Computed values

According to harmonic transition-state theory on optB88-vdW//rev-vdW-DF2, the reaction Me-amd* + O* → CH3NC(CH2)NCH3* + OH* on Ru(10-11) (Me-amd: N,N'-dimethylacetamidinate) (remark: the same calculation in rev-vdW-DF2 missed its lab check on barriers; the barrier may be too low, as DFT didn't follow the whole path) has a base-10 logarithm of the per-site forward rate constant in s⁻¹ at 200 °C and unit coverages of 0.0, a base-10 logarithm of the per-site forward rate constant in s⁻¹ at 300 °C and unit coverages of 2.2, a base-10 logarithm of the per-site forward rate constant in s⁻¹ at 400 °C and unit coverages of 3.7 and a log10 kb (s⁻¹ per site, unit coverages) at 300 °C of 6.1.

At the harmonic transition-state theory on rev-vdW-DF2 level, SiHCl3* → SiCl3* + H* on Mo(111) (remark: this method missed its lab check on barriers; it probably has a faster way to split; the saddle is mainly another motion than the bond's breaking; further bonds break past the saddle) shows a log₁₀ of the forward rate constant kf (s⁻¹) at 200 °C of 12.6, a log₁₀ of the forward rate constant kf (s⁻¹) at 300 °C of 12.6, a log₁₀ of the forward rate constant kf (s⁻¹) at 400 °C of 12.6, a log10 kb (s⁻¹ per site, unit coverages) at 300 °C of -8.6 and a log10 of the reaction probability per gas-surface collision at 300 °C of 0.0.

According to harmonic transition-state theory on optB88-vdW//rev-vdW-DF2, breakdown of CHNCH2CH2N already adsorbed on Al/Ni-terminated NiAl(110) into NCH2CH2N* and CH* (remark: the same calculation in rev-vdW-DF2 missed its lab check on barriers) has a log₁₀ of the forward rate constant kf (s⁻¹) at 200 °C of 2.5, a log₁₀ of the forward rate constant kf (s⁻¹) at 300 °C of 4.4, a log₁₀ of the forward rate constant kf (s⁻¹) at 400 °C of 5.8 and a log10 kb (s⁻¹ per site, unit coverages) at 300 °C of 2.0.

At the harmonic transition-state theory on RPBE//rev-vdW-DF2 level, the reaction Ir(EtCp)(cod)* → Ir(cyclo[CCH2CH2CHCHCH2CH2CH])(EtCp)* + H* on Ir(111) (cod: 1,5-cyclooctadiene) (remark: the reactant is unbound in this method, so this means little) shows a log₁₀ of the forward rate constant kf (s⁻¹) at 200 °C of 3.6, a log₁₀ of the forward rate constant kf (s⁻¹) at 300 °C of 5.2 and a log₁₀ of the forward rate constant kf (s⁻¹) at 400 °C of 6.4.

According to harmonic transition-state theory on rev-vdW-DF2, the reaction SiHCl* → SiCl* + H* on Ni(111) (remark: this method missed its lab check on barriers; the saddle is mainly another motion than the bond's breaking) has a log₁₀ of the forward rate constant kf (s⁻¹) at 200 °C of 11.5, a log₁₀ of the forward rate constant kf (s⁻¹) at 300 °C of 11.7, a log₁₀ of the forward rate constant kf (s⁻¹) at 400 °C of 11.8 and a log10 kb (s⁻¹ per site, unit coverages) at 300 °C of 5.9.

According to harmonic transition-state theory on RPBE//rev-vdW-DF2, the reaction Rh(acac)(CO)2* → Rh(acac)(CO)* + CO* on Rh(111) precovered with 3.8 NH per nm² (1.57 nm² cell, acac: acetylacetonate) (remark: may be too fast, as any rise to the separated fragments isn't counted) has a log₁₀ of the forward rate constant kf (s⁻¹) at 200 °C of 9.3, a log₁₀ of the forward rate constant kf (s⁻¹) at 300 °C of 10.0, a log₁₀ of the forward rate constant kf (s⁻¹) at 400 °C of 10.5 and a base-10 logarithm of the reaction probability per incident gas molecule at 300 °C, if not blocked by the layer of -7.3.

According to harmonic transition-state theory on r2SCAN+rVV10//rev-vdW-DF2, the reaction CH3CH2CH2CH* → CH3CH2CH2C* + H* on Si-terminated tetragonal WSi2(112) (remark: the same calculation in rev-vdW-DF2 missed its lab check on barriers) has a log₁₀ of the forward rate constant kf (s⁻¹) at 200 °C of 5.8, a log₁₀ of the forward rate constant kf (s⁻¹) at 300 °C of 7.1, a log₁₀ of the forward rate constant kf (s⁻¹) at 400 °C of 8.0 and a log10 kb (s⁻¹ per site, unit coverages) at 300 °C of 2.8.

According to harmonic transition-state theory on rev-vdW-DF2, *SiHN(CH3)2 → *SiN(CH3)2 + *H on t-MoSi2(112) (tetragonal phase, Si-terminated) (remark: this method missed its lab check on barriers; the surface itself rearranges; a lower path, on which other bonds change too, may exist; the barrier may be too low, as DFT didn't follow the whole path) has a log₁₀ of the forward rate constant kf (s⁻¹) at 200 °C of 4.6, a log₁₀ of the forward rate constant kf (s⁻¹) at 300 °C of 6.3 and a log₁₀ of the forward rate constant kf (s⁻¹) at 400 °C of 7.5.